Calculated properties

## MoN (P63/mmc)
MS2 results
density of states N(E) averaged over approximately E$_{F}$ ± 0.2 eV: 0.353 states/eV per atom

## Sr$_{4}$Sb$_{2}$O (#107), +1% [001] uniaxial strain
GGA-PBEsol results
cell volume per atom: 29.9 A^3/atom

## SnSi$_{2}$ (#119), under 4 GPa
HSE12 results
theoretical minimum direct band gap: 0.974 eV

## eta-AuSn$_{4}$ (#68), -1.5% [100] uniaxial strain
r2SCAN+rVV10 results
density of states N(E) averaged over approximately E$_{F}$ ± 0.2 eV: 0.395 states/eV per atom

## MgHfN2 (I-42d)
AM05 results
theoretical band gap: 2.45 eV

## CrCdAlF$_{6}$ (#149), at the lattice parameters of CrCdInF$_{6}$
HSE results
theoretical band gap: 4.14 eV

## CuTe (cupric telluride) (#136)
PBEsol+SOC results
density of states N(E) averaged over approximately E$_{F}$ ± 0.2 eV: 0.749 states/eV per atom

## ordered Sr$_{0.5}$Ca$_{1.5}$Ag$_{3}$In (#6)
LDA results
theoretical band gap: 0.00 eV